According to RPBE against the same structure relaxed again, SiO2 [R-3c, No. 167] (compare: structure) has a relative energy ΔE_RPBE with respect to the trial's reported lower-energy structure of 78 meV atom⁻¹. At the r2SCAN level, the Mo4KO6(210) surface [P4/mbm, No. 127] shows a surface energy of 1.15 J m⁻². At the r2SCAN level, GaGe2Si4As [C2/m] shows a ΔH_f of -0.02 eV atom⁻¹. At the r2SCAN level, W3TiC3 [Pm-3m, No. 221] shows an incompressibility of 343 GPa. According to r2SCAN+rVV10, PdRa6Te3 [P-3m1, No. 164] has a modulus of rigidity of 8 GPa and a tensile modulus of 21 GPa. At the r2SCAN level, HfZr2TiO8 [P-1] shows a modulus of rigidity of 111 GPa and a tensile modulus of 288 GPa. At the r2SCAN+rVV10 level, the (221) surface of BaPt3Zn2 [Cmmm] shows a surface energy of 1.30 J m⁻². According to r2SCAN+rVV10, SbSiTe3 [R-3, No. 148] has an incompressibility of 25 GPa. At the r2SCAN level, Nb4Sr2BaO8Te [P21/m, No. 11] shows a density of 6.07 g/cm³, an E_hull (compound itself excluded from the hull) of 63 meV atom⁻¹ and an atomisation energy per atom of 6.25 eV atom⁻¹. At the r2SCAN level, LiPdBi [P63/mmc] shows a calculated band gap E_g of 0.00 eV. At the AMSET (on r2SCAN's bands) level, AlZnBiS4 [P4/nnc, No. 126] (wavelength: 355, thickness: 2000, diameter: 80, bias: 5, gap: HSE06, bands: semilocal) shows an electron mobility in the photodiode of 23.9 cm²/Vs and a mobility μ_p of holes in the photodiode material of 5.1 cm²/Vs. At the perturbation theory (r2SCAN) level, K2AuP [Cmcm] (temperature: 600, bands: hse06, carriers: electrons, doping: 19) shows an electronic relative permittivity ε_el provided to AMSET of 6.1. At the r2SCAN level, the W2B(312) surface [I4/mcm, No. 140] shows a surface energy of 3.50 J m⁻². According to r2SCAN+rVV10, SnK2Cs3P3 [P21/c, No. 14] has a density of 3.82 g/cm³, an E_hull (compound itself excluded from the hull) of 18 meV atom⁻¹ and an atomisation energy per atom of 2.54 eV atom⁻¹. At the r2SCAN level, Rb2TlGaTe4 [I-42m] shows a modulus of rigidity of 10 GPa and a tensile modulus of 26 GPa. At the mBJ level, CuCsGeSe3 [P4cc, No. 103] shows a calculated minimum direct gap minus fundamental gap with the modified Becke–Johnson potential of 0.00 eV. According to PBEsol, BeHfSi [P63/mmc, No. 194] has a density of 8.65 g/cm³, an E_hull (compound itself excluded from the hull) of -79 meV atom⁻¹ and a D(E_F) of 0.13 per eV per atom. At the r2SCAN+rVV10 level, the (11-20) surface of CuPt-ordered Ga2AsP [R3m] shows an IP of 5.32 eV. At the phonons at Γ and the response to a field (r2SCAN+rVV10) level, Sn2Zn2As3P [C2, No. 5] shows a total (electronic + ionic) dielectric constant passed to AMSET of 14.8 and an effective polar-optical-phonon (POP) energy of 33 meV. At the HSE06 with spin-orbit coupling level, SrSb2 [P21/m, No. 11] shows an E_g (HSE06+SOC) of 0.00 eV, an E_inv (HSE06, negative for inverted bands) of -0.84 eV and a topological bandgap E_g,topo (HSE06) of 0.00 eV. At the r2SCAN+U level, W3TeO12 [R-3] shows a high-frequency relative permittivity of 6.03, a frequency of the lowest-lying optical mode of -114 cm^-1, a frequency of the highest optical mode at the Γ point (LO–TO splitting included) of 1044 cm^-1, a largest principal refractive index of 2.46 and a largest principal Born effective charge of W of 11.21 e. According to phonons alone in r2SCAN, at 300 K, Al5BePdRh [P-6m2, No. 187] (spin-orbit: if heavy) has a ρ_ph(300 K) of 12.49 uOhm cm and a conduction-electron mean free path at room temperature calculated with r2SCAN plus any correction for spin-orbit interaction of 22.6 nm. According to r2SCAN, CuNi3Co4 [P-6m2, No. 187] has an incompressibility of 213 GPa. According to the Bethe-Salpeter equation (on r2SCAN's bands), Ca2Ge3Cl2F12 [P1, No. 1] (gap: G0W0) has an E_b^BSE (lowest singlet exciton) of 2.003 eV, a splitting between the lowest singlet and the lowest bright exciton of 0.000 meV, an energy spacing from the lowest singlet exciton (S_1) to the first nondark one of 0.000 meV, a total oscillator strength of the lowest bright exciton of 0.29 per nm³, a polarization-maximized oscillator strength of the lowest bright excitonic transition of 0.9 per nm³ and an exciton singlet–triplet splitting of 1075.3 meV. At the r2SCAN+rVV10 level, YAsO3 [C2/c] shows a magnetic moment of 0.00 μB per atom. At the r2SCAN+rVV10 level, GeBrCl2 [Pnma] (no spin) shows a density of 3.64 g/cm³, an atomisation energy per atom of 2.72 eV atom⁻¹ and a D(E_F) of 0.458 per eV per atom. According to Boltzmann equation in PET-MAD, on a structure that the potential relaxed and DFT didn't, Zn2HgK2SiTe6 [C2/c, No. 15] (temperature: 300) has a mean lattice thermal conductivity κ_L at room temperature (BTE, machine learning potential) of 0.30 W/(m K), a lattice thermal conductivity along the most conductive direction at room temperature from the Boltzmann transport equation with a machine-learned potential of 0.35 W/(m K), a Boltzmann-transport lattice thermal conductivity κ_l along the poorest-conducting direction at room temperature from a machine-learned force field of 0.21 W/(m K), a ratio of κ_L along the most conductive direction to that along the least conductive at room temperature (Boltzmann transport, ML interatomic potential) of 1.69, a direction-averaged LTC in the isotopically pure limit at room temperature (MLP-based phonon BTE) of 0.31 W/(m K) and an average phonon broadening relative to mode frequency at room temperature from the BTE with a machine-learning force field of 5.71 %. According to r2SCAN, RhGa8 [I4/mcm] has a magnetic moment of 0.00 μB per atom. According to Boltzmann transport at a constant relaxation time (r2SCAN's bands fitted to HSE06's, with spin-orbit coupling), Hf4Te3Se5 [Pm, No. 6] (temperature: 300, bands: hse06, doping: 20) has an n-type Seebeck coefficient S (CRTA, n = 10²⁰ cm⁻³, T = 300 K) of -122 μV/K, an electron m*_cond at n = 10²⁰ cm⁻³ and 300 K of 0.53 m0, an n-type N_v*K* at room temperature and a carrier density of 10²⁰ cm⁻³ of 2.5, a power factor S²σ at optimal electron doping at room temperature for a relaxation time of 10 fs of 13.7 μW/(cm K²), a maximum n-type power factor along the best axis at room temperature (τ = 10 fs) of 34.4 μW/(cm K²) and a best-to-worst-axis S²σ ratio at room temperature, at the electron concentration that maximises the best-axis S²σ of 55.4. At the r2SCAN level, CuCl2 [Pnnm] shows a calculated band gap E_g of 1.19 eV. At the Meep, on r2SCAN+D4 level, NbSe2 [R-3m, No. 166] shows an extinction ratio of the wire grid at 248 nm of 40.1 dB and a wire-grid transmission for the passed polarisation at 248 nm of 41 %. According to r2SCAN+U with independent particles and r2SCAN+U's gap, at long wavelengths, OsFeCa2O6 [Pca21, No. 29] has an IPA birefringence Δn(0) in the static limit of 0.167 and an independent-particle refractive index in the long-wavelength limit of 2.64.